compound; space group; case; theory; remark; result
monoclinic tantalum trisulfide; P2₁/m; interchange of one S atom and one Ta atom, charge: 0; r²SCAN+rVV10; ends as another defect, in which an exchanged atom lies far from the site that it was given; energy to exchange two nearby atoms 3.34 eV
AcSF; P4/nmm; Mg replacing Ac, defect formation energy minimized over growth conditions; r²SCAN with HSE06 band edges; further charges may be stable; formation energy with Fermi level in mid gap 1.84 eV
copper nitrate; P1̄; -; r²SCAN+rVV10; -; "layer net moment 1 μB per formula unit; layer thickness between outermost nuclei 2.58 Å; layer spacing in the crystal 4.94 Å; shortest contact between layers 2.82 Å"
LiHg3; P63/mmc; (10-11) surface, ending in 2 Hg over LiHg; r2SCAN meta-GGA; -; surface energy 0.45 J/m2